Computed values

Al3O2Y9(10-10) slab in No. 164, top layer YAl, then 2 Y and, on the other side, top layer 2 Y, then YAlO, 2 Y and YAlO | r2SCAN meta-GGA | surface energy γ̄ (mean of top and bottom surfaces): 1.21 J m-2 | azimuthally averaged mean surface stress (tensile > 0): 1.1 N/m
MgHg3S4 in P-43m, (110) surface, ending in Hg2S2 over MgHgS2 and, on the other side, ending in MgHgS2 over Hg2S2 | r²SCAN+rVV10 | surface energy γ̄ (mean of top and bottom surfaces): 0.46 J m-2 | azimuthally averaged mean surface stress (tensile > 0): 0.2 N/m
La5NO2S4(001) slab in No. 12, top layer a half layer of S, then S and La and, on the other side, top layer a half layer of S, then LaS | r2SCAN meta-GGA | surface energy γ̄ (mean of top and bottom surfaces): 0.67 J m-2 | azimuthally averaged mean surface stress (tensile > 0): 0.4 N/m
Ba5In4Sr4(110) slab in No. 87, top layer In, then Sr and, on the other side, top layer Ba, then Ba | r2SCAN meta-GGA | surface energy γ̄ (mean of top and bottom surfaces): 0.46 J m-2 | azimuthally averaged mean surface stress (tensile > 0): 0.6 N/m